Calculated properties

hexagonal Mg2CrMoN4 (space group No. 187), superlattice with 1/1 periodicity by DFT (r2SCAN) → computed Eg 0.00 eV
monoclinic Ca4AgAuN2 (space group No. 12), superlattice with 2/2 periodicity by SG4 → formation energy per atom -0.65 eV atom⁻¹
monoclinic GePoTe (space group No. 11) by rev-vdW-DF2 → a 6.128 Å, b 4.126 Å, c 7.224 Å, theoretical density 7.545 g/cm3, average distance from each atom to its closest neighbor 2.825 Å, angle between the a and c axes of the conventional cell 99.56 deg
hexagonal Ti4GeB2P (space group No. 187) by DFT-LDA → D(E) averaged from about 0.4 eV below to about 0.4 eV above EF 0.494 states/eV per atom
tetragonal KNaPo (space group No. 129) by sX-LDA → energy at which optical absorption first reaches 10 per micrometre 2.728 eV, reflectivity R(λ = 589 nm) 19.45 %, index of refraction at 589 nm 2.554, extinction coefficient k at 589 nm 0.228, index of refraction at 193 nm 0.974, extinction coefficient k at 193 nm 1.516
tetragonal Ru2Co2Cu2AlGa (space group No. 99), superlattice with 1/1 periodicity by DFT (r2SCAN) (remark: doubtful) → bulk modulus K 195 GPa
orthorhombic MnPd2Ge (space group No. 63) by MACE-MPA-0 (machine-learned potential) → arithmetic mean of the Voigt and Reuss shear moduli 39.96 GPa, E_VRH 108.2 GPa, νH 0.354, longitudinal sound speed in the polycrystalline material 4.378 km s⁻¹, polycrystalline transverse sound velocity 2.081 km s⁻¹, elastic Debye temperature θD 280.7 K
cubic HfTaCr4 (space group No. 216) by MACE-MPA-0 (machine-learned potential) → bulk modulus K 204 GPa
orthorhombic ordered Cd0.5Hg0.5O (space group No. 51), superlattice with 1/1 periodicity by r2SCAN+D4 → D(E) averaged from about 0.4 eV below to about 0.4 eV above EF 0.150 states/eV per atom
tetragonal ordered ZnS0.5Se0.5 (space group No. 122) by DFT (PBEsol) → hole effective mass (harmonic mean over directions) 0.361 m_e
monoclinic Ge2BiAsSe2 (space group No. 8), superlattice with 1/1 periodicity by TM (remark: doubtful: it includes the strain energy of another functional's geometry) → formation energy per atom -0.10 eV atom⁻¹
orthorhombic HfZrCdC (space group No. 38), superlattice with 1/1 periodicity by DFT (r2SCAN) → D(E) averaged from about 0.4 eV below to about 0.4 eV above EF 0.372 states/eV per atom
HfSSe, sheet, bilayer, 180° twist, Se on top of S by DFT-LDA (remark: doubtful) → electron affinity 5.34 eV
rhombohedral KGdSe2 (space group No. 166) by DFT (PBEsol) → net spin moment 1.75 μ_B/atom
orthorhombic TiV2MoN2 (space group No. 44) by DFT (r2SCAN) → D(E) averaged from about 0.4 eV below to about 0.4 eV above EF 0.620 states/eV per atom
hexagonal Ba4Pt2AuZn (space group No. 187) by DFT-LDA → D(E) averaged from about 0.4 eV below to about 0.4 eV above EF 0.762 states/eV per atom